First-principles data

Formula & Functional & Net magnetic moment [μB per atom] \\
\hline
C15 ZrMn₂ & DFT-PBEsol & 0.5 \\